HSE12 run on CuSnO2 (C2/m) finished: net spin moment = 0.00 Bohr magnetons per atom
r2SCAN run on Cr2OTeBr2 (Pmmn), at a pressure of 1 GPa finished: net spin moment = 1.05 Bohr magnetons per atom
LDA run on MgFe2B2 (I4/mmm) finished: net spin moment = 0.00 Bohr magnetons per atom
rMS-RPBEl run on Fe3In (P63/mmc), magnetic ordering: UUD finished: net spin moment = 0.52 Bohr magnetons per atom